Computed values

We ran DFT-LDA on a thallium substitutional on indium (Tl_In) (next to 1 P and 3 S) in In5P3S3 (Pm) (site fraction 1/15) (remark: doubtful: it includes the strain energy of another functional's geometry) and found that its substitution energy is 1.09 eV.
We ran r2SCAN meta-GGA on an antimony substitutional on lead (Sb_Pb) (site 2 of 3) in Pb3SnS4 (P2_1/m) (site fraction 1/12) and found that its substitution energy is 1.63 eV.
We ran DFT (PBEsol) on Cl substituting for S (site 1 of 5) in CdZn5S5Se (Cm) (1 in 15) and found that its substitution energy is 0.97 eV.
When Ge substituting for Se in skippenite (Bi2Se2Te) (R-3m) (1 in 14) is calculated with DFT-LDA (remark: doubtful: it includes the strain energy of another functional's geometry), the substitution energy is 1.71 eV.
We ran DFT (PBEsol) on a molybdenum substitutional on iron (Mo_Fe) (next to 12 Ni) in MnFe3Ni8 (F222) (site fraction 1/9) and found that its substitution energy is 0.10 eV.
We ran SevenNet-l3i5 (machine-learned potential) on B substituting for Ge (site 2 of 2) in Ge3N4 (P31c) (1 in 12) and found that its substitution energy is 0.42 eV.
We ran HSE06 hybrid DFT on an indium substitutional on titanium (In_Ti) in Sr2HfTiO6 (C2/m) (site fraction 1/4) and found that its substitution energy is 8.34 eV.
We ran HSE06 hybrid DFT on Be substituting for Ge in orthorhombic MgGeN2 (Pna21) (1 in 8) (remark: doubtful: it includes the strain energy of another functional's geometry) and found that its substitution energy is 3.50 eV.
We ran OFR2 on a zirconium substitutional on iridium (Zr_Ir) in A15 Ti3Ir (Pm-3n) (site fraction 1/8) (remark: doubtful: it includes the strain energy of another functional's geometry) and found that its substitution energy is 3.32 eV.
We ran DFT (PBEsol) on Ir substituting for Pt (next to 4 Pt and 8 W) in WPt (Amm2) (1 in 18) and found that its substitution energy is 0.08 eV.
When a bismuth substitutional on selenium (Bi_Se) (next to 6 Pb) in MgPb2Se3 (P-3m1) (site fraction 1/12) is calculated with DFT-LDA (remark: doubtful: it includes the strain energy of another functional's geometry), the substitution energy is 2.28 eV.
We ran r2SCAN meta-GGA on a cobalt substitutional on nickel (Co_Ni) (10-fold site) in PtPd3Ni4Si8 (Pm) (site fraction 1/8) and found that its substitution energy is -0.04 eV.
When a platinum substitutional on rhodium (Pt_Rh) in RhSi2 (C2/m) (site fraction 1/12) is calculated with HSE06 hybrid DFT, the substitution energy is 0.25 eV.
When a chromium substitutional on iron (Cr_Fe) (next to 3 Fe and 5 Si) in diiron silicide (P-3m1) (site fraction 1/24) is calculated with DFT (PBEsol) (remark: doubtful), the substitution energy is 0.60 eV.
When a gallium substitutional on zirconium (Ga_Zr) in AlB2-type zirconium diboride (site fraction 1/8) is calculated with r2SCAN meta-GGA, the substitution energy is 5.39 eV.
When a calcium substitutional on magnesium (Ca_Mg) (site 1 of 2) in SrMg2Rh (R3m) (site fraction 1/16) is calculated with MACE-MPA-0 (machine-learned potential), the substitution energy is 0.15 eV.